Q: What does r2SCAN with the coupling to phonons give for Mo2GaC MAX phase (space group P63/mmc)?
A: The electronic heat capacity coefficient γ_el (r2SCAN functional) is 9.71 mJ/(mol K²).